DFT results

According to scalar-relativistic LDA, a pair of neutral Cl and Sb atoms in vacuum (lowest state found, impact parameter b = 0, vs. Ecm) (remark: not checked against measurements) has a r_min(E = 1000 eV) of 0.585 angstrom and a r_min(E = 3000 eV) of 0.3939 angstrom.

At the CCSD(T)//PBE0-D3(BJ) level, the gas-phase reaction BCpCl2 → BCl2 + Cp (remark: not checked against measurements) shows a bond dissociation enthalpy at 298 K of 359.2 kJ mol⁻¹.